Simulation summary

According to r²SCAN+rVV10 shifted to the HSE06 gap, monoclinic Cs₂KNbBr₆ (C2/m, #12) has a calculated onset above band gap of 0.19 eV, an onset of direct absorption at 10 per μm of 4.42 eV, a direct absorption at 589 nm of 0.00 per μm and an efficiency of an ideal solar cell 0.5 μm thick by direct absorption of 7.3 %. At the r2SCAN level, the 189Os Mössbauer spectrum of PuOs2 (Fd-3m) shows an isomer shift against a source of ¹⁸⁹Ir (Os) of -1.51 mm/s. According to r²SCAN+rVV10, triclinic C₁₅H₁₃FN₂S (P1̄, #2) has an electron mass (at 12° from [111]) of 3.1 m_e and an electron mass (at 5° from [1−1−1]) of 13 m_e. According to r2SCAN, orthorhombic Mg₂In₃Sn₃ (Pmmm, #47) has a unscreened plasma energy of free electrons of 8.07 eV, a least unscreened plasma energy over polarisations of 7.54 eV, a lowest plasmon of 12.06 eV, a plasmonic quality −ε1/ε2 at 633 nm of 1.5, a sunlight absorbed by an opaque piece of 14 % and a daylight through a 10 nm film of 13 %.